Calculated properties

[PET-OMAD-S (machine-learned potential)] RuV4Nb (Amm2, no. 38): shear modulus (Hill average) = 58.13 GPa, Young's modulus (Hill average) = 158.5 GPa, highest zone-centre vibration of the computed cell = 296.4 cm⁻¹, energy of mixing from Nb5Ru and V5Ru in the Cmmm structure = 39.15 meV/atom, Poisson's ratio (Hill average) = 0.363, longitudinal speed of sound in a polycrystal = 5.794 km/s